r²SCAN-D4//ωB97X-D3(BJ) gives the EI fragmentation pathway CoF + e⁻ → Co⁺ + F + 2e⁻ (gas phase) (remark: not checked against measurements; a ground state's spin is unsure) a reaction threshold energy from thermochemistry at 0 K of 12.67 eV. PBE0-D3(BJ)//ωB97X-D3(BJ) gives the gas-phase dissociative ionization e⁻ + ZrCpBr3 → ZrBr3 + Cp⁺ + 2 e⁻ (remark: not checked against measurements) a reaction threshold energy from thermochemistry at 0 K of 12.46 eV. r²SCAN-D4//ωB97X-D3(BJ) gives the gas-phase dissociative ionization e⁻ + SnMe(NMe2)3 → SnMe(NMe2)2 + NMe2⁺ + 2 e⁻ (remark: not checked against measurements; a ground state's spin is unsure; the ion is taken intact, though it has a lower isomer) a reaction threshold energy from thermochemistry at 0 K of 10.70 eV. r²SCAN-D4//ωB97X-D3(BJ) predicts that the gas-phase electron-impact dissociative ionization e + SnCl3I → SnCl2I⁺ + Cl + 2e (remark: not checked against measurements) has a reaction threshold energy from thermochemistry at 0 K of 11.78 eV. ωB97M-V//ωB97X-D3(BJ) gives I⁻ production by DEA to gas-phase TaI5 with TaI4 as the neutral fragment (remark: not checked against measurements) a reaction threshold energy from thermochemistry at 0 K of -1.26 eV. r²SCAN-D4//ωB97X-D3(BJ) gives the gas-phase dissociative ionization e⁻ + Ru(C2Me2)(CO)3 → Ru(CO)3 + MeC≡CMe⁺ + 2 e⁻ (C2Me2: 2-butyne) (remark: not checked against measurements) a reaction threshold energy from thermochemistry at 0 K of 11.04 eV. r²SCAN-D4//ωB97X-D3(BJ) predicts that non-resonant production of the As⁺/H⁻ ion pair by electron impact on gaseous AsH (remark: not checked against measurements; an atom's spin-orbit lowering may be too small) has a reaction threshold energy from thermochemistry at 0 K of 12.12 eV. ωB97M-V//ωB97X-D3(BJ) predicts that the gas-phase dissociative electron attachment e⁻ + YHEt2 → YHEt + C2H5⁻ (remark: not checked against measurements) has a reaction threshold energy from thermochemistry at 0 K of 3.15 eV. B2GP-PLYP-D3(BJ)//ωB97X-D3(BJ) gives the reaction CHClBrI(g) + e⁻ → CHBrI⁻(g) + Cl(g) (remark: not checked against measurements) a reaction threshold energy from thermochemistry at 0 K of 1.36 eV. r²SCAN-D4//ωB97X-D3(BJ) gives the gas-phase dissociative ionization e⁻ + InMe2F → InMe2⁺ + F + 2 e⁻ (remark: not checked against measurements) a reaction threshold energy from thermochemistry at 0 K of 11.07 eV. r²SCAN-D4//ωB97X-D3(BJ) gives the gas-phase reaction e + AlF2(NH2) → NH2⁺ + AlF2 + 2e (remark: not checked against measurements) a reaction threshold energy from thermochemistry at 0 K of 15.43 eV. PBE0-D3(BJ)//ωB97X-D3(BJ) gives the gas-phase ion-pair formation e⁻ + Ta(NtBu)(NEtMe)2 → Ta(NtBu)(NEtMe)⁻ + NEtMe⁺ (rearranged) + e⁻ (remark: not checked against measurements) a reaction threshold energy from thermochemistry at 0 K of 8.59 eV. r²SCAN-D4//ωB97X-D3(BJ) predicts that the electron-induced heterolytic cleavage GeHI → GeH⁺ + I⁻ in the gas phase (remark: not checked against measurements) has a reaction threshold energy from thermochemistry at 0 K of 7.87 eV. CCSD(T)//ωB97X-D3(BJ) predicts that the gas-phase ion-pair formation e⁻ + Si(O)MeF → SiOF⁻ + CH3⁺ + e⁻ (remark: not checked against measurements) has a reaction threshold energy from thermochemistry at 0 K of 10.62 eV. r²SCAN-D4//ωB97X-D3(BJ) predicts that O atom loss on electron ionization of gaseous Mo(O)H2 leaving a rearranged MoH2⁺ cation and 2 free electrons (remark: not checked against measurements) has a reaction threshold energy from thermochemistry at 0 K of 13.77 eV. CCSD(T)//ωB97X-D3(BJ) gives the reaction H2NO(g) + e⁻ → HNO⁻(g) + H(g) (remark: not checked against measurements) a reaction threshold energy from thermochemistry at 0 K of 2.31 eV. B2GP-PLYP-D3(BJ)//ωB97X-D3(BJ) predicts that the gas-phase dissociative electron attachment e⁻ + SiCl2(OiPr) → SiCl2 + OiPr⁻ (remark: not checked against measurements) has a reaction threshold energy from thermochemistry at 0 K of 1.44 eV. PBE0-D3(BJ)//ωB97X-D3(BJ) predicts that the gas-phase dissociative electron attachment e⁻ + GeCl(NMe2)2 → GeCl(NMe2) + NMe2⁻ (remark: not checked against measurements) has a reaction threshold energy from thermochemistry at 0 K of 0.52 eV. B2GP-PLYP-D3(BJ)//ωB97X-D3(BJ) gives the gas-phase dissociative ionization e⁻ + GaMe3(NCMe) → GaMe3 + MeCN⁺ + 2 e⁻ (NCMe: acetonitrile) (remark: not checked against measurements) a reaction threshold energy from thermochemistry at 0 K of 12.54 eV. r²SCAN-D4//ωB97X-D3(BJ) gives the gas-phase dissociative electron attachment e⁻ + RuCpH(CO) → RuH(CO)⁻ + Cp (remark: not checked against measurements; a ground state's spin is unsure) a reaction threshold energy from thermochemistry at 0 K of 2.96 eV. ωB97M-V//ωB97X-D3(BJ) gives the gas-phase dissociative ionization e⁻ + Cu(nacnac)(CO) → Cu(CO) + nacnac⁺ (rearranged) + 2 e⁻ (nacnac: N,N'-dimethyl-2,4-pentanediiminato) (remark: not checked against measurements) a reaction threshold energy from thermochemistry at 0 K of 8.79 eV. PBE0-D3(BJ)//ωB97X-D3(BJ) gives the gas-phase dissociative electron attachment e⁻ + PhCOOH → C7H5O2⁻ (SMILES [O]C(=O)c1ccccc1) + H (parent molecule: benzoic acid) (remark: not checked against measurements) a reaction threshold energy from thermochemistry at 0 K of 1.08 eV. CCSD(T)//ωB97X-D3(BJ) predicts that the gas-phase ion-pair formation e⁻ + Si(O)HMe → Si(O)H⁺ (rearranged) + CH3⁻ + e⁻ (remark: not checked against measurements) has a reaction threshold energy from thermochemistry at 0 K of 9.79 eV. ωB97M-V//ωB97X-D3(BJ) predicts that the fragmentation of gaseous SiF3(O2CH) into SiF3 and O2CH⁻ upon electron capture (remark: not checked against measurements) has a reaction threshold energy from thermochemistry at 0 K of 2.01 eV. r²SCAN-D4//ωB97X-D3(BJ) gives the gas-phase dissociative electron attachment e⁻ + Mg(NH2)(NEt2) → Mg(NEt2)⁻ + NH2 (remark: not checked against measurements) a reaction threshold energy from thermochemistry at 0 K of 2.45 eV. ωB97M-V//ωB97X-D3(BJ) predicts that the gas-phase dissociative ionization e⁻ + Al(NEt2)3 → Al(NEt2)2⁺ + NEt2 + 2 e⁻ (remark: not checked against measurements) has a reaction threshold energy from thermochemistry at 0 K of 9.40 eV. ωB97M-V//ωB97X-D3(BJ) predicts that the gas-phase dissociative ionization e⁻ + AlH2(SiH3) → AlH2⁺ + SiH3 + 2 e⁻ (remark: not checked against measurements) has a reaction threshold energy from thermochemistry at 0 K of 9.98 eV. ωB97M-V//ωB97X-D3(BJ) gives the gas-phase electron-impact dissociative ionization e + LaCl2(SH) → LaCl(SH)⁺ + Cl + 2e (remark: not checked against measurements) a reaction threshold energy from thermochemistry at 0 K of 11.12 eV. PBE0-D3(BJ)//ωB97X-D3(BJ) gives the gas-phase dissociative ionization e⁻ + TaMeCl2 → TaMeCl + Cl⁺ + 2 e⁻ (remark: not checked against measurements; a ground state's spin is unsure) a reaction threshold energy from thermochemistry at 0 K of 18.05 eV. r²SCAN-D4//ωB97X-D3(BJ) gives the gas-phase dissociative ionization e⁻ + MoCp2Cl → MoCp2 + Cl⁺ + 2 e⁻ (remark: not checked against measurements) a reaction threshold energy from thermochemistry at 0 K of 16.59 eV. B2GP-PLYP-D3(BJ)//ωB97X-D3(BJ) predicts that the gas-phase ion-pair formation e⁻ + BCl3(SMe2) → BCl3⁻ + Me2S⁺ + e⁻ (remark: not checked against measurements) has a reaction threshold energy from thermochemistry at 0 K of 8.73 eV. r²SCAN-D4//ωB97X-D3(BJ) predicts that the gas-phase dissociative electron attachment e⁻ + Pt(CO)2(CNMe) → Pt(CO)(CNMe)⁻ + CO (CNMe: methyl isocyanide) (remark: not checked against measurements) has a reaction threshold energy from thermochemistry at 0 K of 0.26 eV.